DFT results

Compound & Space group & measured & Theory & Remark & ΔH$_{f}$ [eV atom⁻¹] \\
\hline
Hg$_{4}$Mg$_{2}$S$_{5}$Se & Cm & - & HSE06 & - & -0.68 \\
Al$_{3}$Ga$_{2}$InSb$_{6}$ & Pmm2 & - & MS-PBEl & - & -0.15 \\
Ca$_{4}$Ni & Pm$\bar{3}$m & - & HSE06 & - & -0.01 \\
Ta2Pt3 & I4/mmm & - & PBEsol & - & -0.64 \\
HgLi$_{2}$Se$_{2}$SiTe$_{2}$ & Fmm2 & - & PET-MAD-S 1.6 (machine-learned potential) & - & -0.69 \\
AlIrMgZr & F$\bar{4}$3m & - & LDA & - & -0.66 \\
N$_{4}$NbTi$_{3}$ & Pm$\bar{3}$m & - & vdW-DF-cx & doubtful: it includes the strain energy of another functional's geometry & -2.00 \\
CuKNa$_{4}$O$_{2}$Se & P4/mmm & - & WC & doubtful: it includes the strain energy of another functional's geometry & -1.10 \\
Al$_{5}$InN$_{6}$ & P3m1 & - & HSE06 & - & -1.22 \\
C$_{2}$N$_{2}$V$_{3}$Zr & Pmmm & - & WC & doubtful: it includes the strain energy of another functional's geometry & -1.08 \\
BaSrPd2Ga2Sn4 & Amm2 & - & r2SCAN & - & -0.64 \\
tetragonal O$_{4}$SrW & - & formation enthalpy -1639.7 kJ/mol (tetragonal, 298 K) & optPBE-vdW & - & -2.91 \\
LiPbRuTa & F$\bar{4}$3m & - & r2SCAN & - & -0.11 \\
K$_{2}$Pd$_{2}$PtTe$_{4}$ & C2/m & - & PET-OMAD-S (machine-learned potential) & - & -0.54 \\
Zr3RhGa3Ge2 & P-62m & - & optB88-vdW & doubtful: it includes the strain energy of another functional's geometry & -0.55 \\
GeHfN$_{2}$O & I4mm & - & WC & - & -1.30 \\
BrPTe & P3m1 & - & PET-OMat-S+D3(BJ) (machine-learned potential) & - & -0.19 \\
CoPt8 & I4/mmm & - & r2SCAN+rVV10 & - & -0.08 \\
Na2ZnO2 & I4/mmm & Na2ZnO2 (phase not stated): formation enthalpy -188 kcal/mol, or -1.63 eV/atom (298 K) & r2SCAN+D3(BJ) & doubtful: it includes the strain energy of another functional's geometry & -1.49 \\
CuGaZn$_{2}$ & P6$_{3}$/mmc & - & PET-OMat-S (machine-learned potential) & - & -0.02 \\
BaPt3 & R-3m & - & PET-OMat-S (machine-learned potential) & - & -0.62 \\
Zn5S2Te3 & R3m & - & PET-OMat-S (machine-learned potential) & - & -0.54 \\
N$_{4}$TaVZr$_{2}$ & P3m1 & - & TPSS & - & -1.36 \\
Si3N & P6322 & - & r2SCAN+SOC & - & 0.90 \\
Cl$_{6}$GeTlY & P312 & - & r2SCAN+SOC & - & -1.71 \\
N$_{4}$Ta$_{3}$V$_{3}$ & P4mm & - & HSE06 & doubtful: it includes the strain energy of another functional's geometry & -1.04 \\
LaCu2Si & R-3m & - & r2SCAN & - & -0.43 \\
Cl$_{4}$InOOs & C2/m & - & SCAN+rVV10 & - & -0.90 \\
InGa2Sb2As & Imm2 & - & r2SCAN & - & -0.29 \\
CoCs$_{2}$RhS$_{4}$ & Imm2 & - & optB86b-vdW & doubtful: it includes the strain energy of another functional's geometry & -0.81 \\
AgNi$_{3}$Ru$_{2}$ & P4/mmm & - & vdW-DF2 & doubtful: it includes the strain energy of another functional's geometry & 0.29 \\
Lu4CNO2 & I4/mmm & - & MACE-MPA-0 (machine-learned potential) & - & -2.22 \\